Calculated properties

compound & space group & system & method & result \\
\hline
TiRhZn & P$\bar{3}$m1 & (11$\bar{2}$0) face, 4.3 Å slab & HSE06 & calculated E$_{gap}$ 0.00 eV \\
CsAsH & C2/m & (010) face, 5.6 Å slab & PBEsol & calculated minimum vertical band gap 0.671 eV \\